DFT results

compound  symmetry  system  method  remark  result  experiment
wurtzite aluminum arsenide(10-10) surface  -  thickness t = 13.9 Å  DFT (LDA)  -  E_surf 0.79 J/m²  -
ordered In0.5Ga0.5S(100) surface  Pmn2_1  thickness t = 5.7 Å  DFT (r2SCAN)  -  E_surf 0.68 J/m²  -
FeSe  P4/nmm  sheet, 4 layers  rev-vdW-DF2  doubtful  energy of cleavage 0.40 J/m²  -
YScTa2O8  P2  neutral point defect Y_Ta (site 2 of 2), cell size N_atoms = 24  hybrid DFT (HSE06)  -  computed width of the largest electronic gap close to EF 4.354 eV; computed E_LUMO − E_HOMO 0.744 eV; total spin magnetic moment of the cell 2 Bohr magnetons; maximum site-projected spin moment 0.612 Bohr magnetons  -
Ge6TeSe5  Cm  neutral point defect Vac_Ge (site 4 of 4), cell size N_atoms = 36  DFT-PBEsol  -  mean outward displacement of first-shell atoms from the defect site 0.038 Å; maximum host-atom displacement 0.164 Å  -
MoGe(10-10) surface  P6/mmm  thickness t = 15.6 Å  DFT (LDA)  -  vacuum work function 4.53 eV  -
SnHfSi2O8  P-1  -  SevenNet-l3i5 (machine-learned potential)  -  vt (polycrystal) 4.260 km/s; Debye temperature (elastic) 651.0 K  -
InAlTe3  Cm  -  DFT (LDA)  doubtful: it includes the strain energy of another functional's geometry  ΔHf -0.28 eV/atom  -
CaAsTe3  R-3  freestanding sheet, 1L  HSE06@PBE  -  computed band gap 1.41 eV  -
yttrium tantalate (YTaO4)  P2_1  -  DFT (r2SCAN)  -  computed width of the largest electronic gap close to EF 3.580 eV; computed E_LUMO − E_HOMO 3.580 eV  YTaO4 (phase not stated): optical gap = 5.2 eV (luminescence excitation spectrum)
MgZnO2  -  (110) film, about 8 Å thick ({100} on the underlying cubic axes), with Hg for the outermost Zn  DFT-PBEsol  -  average nearest-neighbor distance 2.088 Å; height difference Δz between the highest and lowest atoms 7.896 Å; nearest-neighbour distance from a substitution site to the rest of the slab 2.173 Å  -
HfTiGe2Si2  C2  -  WC  -  N(E) within ~0.4 eV of EF 0.348 states/eV per atom  -